Simulation summary

LuCd2NbO6 (R3); DD-r2SCANH with spin-orbit coupling; DD-r²SCANH E_g(min. direct) − E_g(fundamental) 0.19 eV